At the r2SCAN+rVV10 level, an unsupported c-ZrO2(111) film (P-43m, 5 cation layers) (per face and per 45 Å² cell: 2 O exchanged, each for 2 F) (remark: not checked against measurements; the film left that phase as it relaxed, and what it became depends on the search) shows a mean Bader charge of the cations in cation layer 1, counted inward from the surface and averaged over the two faces of 2.70 e, a mean Bader charge of the cations in cation layer 2, counted inward from the surface and averaged over the two faces of 2.68 e and a mean Bader charge of the cations in cation layer 3, counted inward from the surface and averaged over the two faces of 2.68 e.
According to r2SCAN+rVV10, a free-standing (111) film of 5 cation layers cut from polar orthorhombic (Pca21) Hf0.5Zr0.5O2 (polar axis c, Hf and Zr in alternate planes, at +1.5% biaxial strain, with 1 × (OH⁻ added on the positive face and H⁺ added on the negative face) per 47 Å² cell) (remark: not checked against measurements) has a ⟨q_Bader⟩ of cations in cation layer 1 (numbered from the surface that P points to) of 2.65 e, a ⟨q_Bader⟩ of cations in cation layer 2 (numbered from the surface that P points to) of 2.67 e, a ⟨q_Bader⟩ of cations in cation layer 3 (numbered from the surface that P points to) of 2.68 e, a ⟨q_Bader⟩ of cations in cation layer 4 (numbered from the surface that P points to) of 2.68 e and a ⟨q_Bader⟩ of cations in cation layer 5 (numbered from the surface that P points to) of 2.65 e.
According to r2SCAN+rVV10, a free-standing (110) film of 5 cation layers cut from polar orthorhombic (Pmn21) HfO2 (indexed on a 3.4 × 5.1 × 3.8 Å cell, with 2 H2O taken up on each face per 47 Å² cell) (remark: not checked against measurements; sensitive to the arrangement of H) has a mean Bader charge of the cations in cation layer 1 from the higher-vacuum-level face of 2.66 e, a mean Bader charge of the cations in cation layer 2 from the higher-vacuum-level face of 2.66 e, a mean Bader charge of the cations in cation layer 3 from the higher-vacuum-level face of 2.66 e, a mean Bader charge of the cations in cation layer 4 from the higher-vacuum-level face of 2.66 e and a mean Bader charge of the cations in cation layer 5 from the higher-vacuum-level face of 2.66 e.